formula  space group  theory  theoretical band gap [eV]
Sn₂Cd₃TeI₆Br₂  P3̄m1  G0W0 with spin-orbit coupling  1.20
CsBa₃ON₆F₃  C2/m  HSE06  4.03
BiCuO2  P21/m  HSE06  2.11
Bi₂CaO₆  I4/m  HSE06  1.89
HfMgGd₂O₆  P2₁/c  HSE06  6.34
ZrZn₁₂PbBa₁₂S₂₈  I4/m  HSEsol  1.64
In₂SiO₅  Pnnm  HSE06  3.88
Be₁₃C₅N₂  I4̄m2  HSE06  2.25
LiAg5Br6  P3m1  HSE06 with spin-orbit coupling  2.24
weberite-type TaY₃O₇  C222₁  HSE06  5.17
Al₂CdSiP₄  I4̄  DD-r²SCANH with spin-orbit coupling  2.23
Li15CuAl16O32  R-3m  HSE06  4.98
Te₄S₅  C2  HSE06  1.31
Mg4ZnO5  Cmcm  HSE06  4.08
Ni₅Sb₄O₁₅  P2₁  HSE06  2.29
AlGaTi₂  Fm3̄m  r2SCAN  0.00